{"formula": "clean (100)-oriented TiN surface", "case": "full inhibitor layer of tris(dimethylamino)(methyl)silane (bound by SiMe(NMe2)3 → SiC7H20N3* + ½ H2), supercell area 1.78 nm², surface density 1.1 molecules per nm²", "xc": "RPBE//r2SCAN+rVV10", "remark": "r2SCAN+rVV10 missed its lab check on layers' densities and losses; its electronic state is in doubt; this layer may not form", "mean reaction energy per molecule [eV]": 1.79}
{"formula": "amorphous HfO2 surface bearing 6.7 OH groups per nm²", "case": "reaction [C3H3N2]H* + Hf(NMe2)4 → [C3H3N2]Hf(NMe2)3* + HNMe2 (Hf(NMe2)4 = tetrakis(dimethylamido)hafnium) at a full inhibitor layer of imidazole (bound by imidazole + OH* → C3H3N2* + H2O; 3.3 per nm²), less one molecule per cell,, A = 1.19 nm² per cell", "xc": "r2SCAN+rVV10", "remark": "not checked against measurements; one patch of a glass that a learned potential made; other bonds change too", "reaction energy (from the separated reactants to the adsorbed products) [eV]": -2.23, "reaction energy (from the separated reactants to the separated products) [eV]": -1.84}
{"formula": "clean (111) surface of copper", "case": "reaction [C6H6N]* + CoCp(CO)2 → C5H5* + [C6H6N]Co(CO)2 (CoCp(CO)2 = dicarbonyl(cyclopentadienyl)cobalt) at a full inhibitor layer of aniline (bound by aniline → C6H6N* + ½ H2; 5.4 per nm²), surface cell area 1.48 nm², p = 10 Pa", "xc": "transition-state theory on r2SCAN+rVV10", "remark": "not checked against measurements; from a constrained structure, not a true saddle; the top may be a constrained point on the way into the layer; with estimated vibrations", "log10 of the prefactor of the reaction from the adsorbed state in s⁻¹ (250 °C)": 12.1, "log10 of the rate constant of the reaction from the adsorbed state in s⁻¹ (250 °C)": -49.2}
{"formula": "clean (110) surface of tungsten", "case": "reaction C6H5* + H2 → C6H6 + H* at a full inhibitor layer of C6H6 (bound by C6H6 → C6H5* + ½ H2; 2.7 per nm²), surface cell area 1.48 nm², p = 10 Pa", "xc": "transition-state theory on rev-vdW-DF2//r2SCAN+rVV10", "remark": "r2SCAN+rVV10 missed its lab check on layers' densities and losses", "Arrhenius activation energy of desorption of the gaseous product (250 °C) [eV]": 2.17, "log10 of the rate constant of desorption of the gaseous product in s⁻¹ (250 °C)": -3.4}
{"formula": "clean (0001) surface of ruthenium", "case": "reaction Ru(EtCp)2 → C14H17Ru* + H* (by C-H scission; Ru(EtCp)2 = bis(ethylcyclopentadienyl)ruthenium) at a full inhibitor layer of (tert-butyl)(dimethylamino)dimethylsilane (bound by SiMe2(tBu)(NMe2) → SiC8H20N* + ½ H2; 1.9 per nm²), A = 1.57 nm² per cell", "xc": "r2SCAN+rVV10", "remark": "not checked against measurements; the inhibitors move aside, over an unknown barrier", "reaction energy (from the separated reactants to the adsorbed products) [eV]": 0.35}
{"formula": "amorphous SiO2 surface bearing 4.1 OH groups per nm²", "case": "reaction O-[C10H23Si]* + HfCl4 → O-HfCl3* + [C10H23Si]Cl at a full inhibitor layer of (dimethylamino)dimethyl(octyl)silane (bound by SiMe2(nOct)(NMe2) + H* → SiC10H23* + C2H7N; 2.8 per nm²), less one molecule per cell,, A = 1.45 nm² per cell", "xc": "HSE06-D3(BJ)//r2SCAN+rVV10", "remark": "not checked against measurements; one patch of a glass that a learned potential made; the reference layer relaxed to a lower form; the slab has a lower form", "reaction energy (from the separated reactants to the adsorbed products) [eV]": -0.16}